First-principles data

rev-vdW-DF2 predicts that SiH4 adsorbed on Si-terminated tetragonal MoSi2(112) precovered with 9.7 CO per nm² (lateral cell area: 1.24 nm²) (remark: the surface itself rearranges; an adsorbed state may be short-lived; the layer has a lower arrangement that the search missed; may include a further rebuilding of the surface) has a longest intra-adsorbate Si-H bond length of 1.51 Å. rev-vdW-DF2 gives SiH3N(CH3)2 adsorbed on the ScSi (010) face terminated by scandium and silicon (c axis shortest, b axis longest) (remark: some starts fell apart, so it may be short-lived) a longest intra-adsorbate Si-H bond length of 1.62 Å.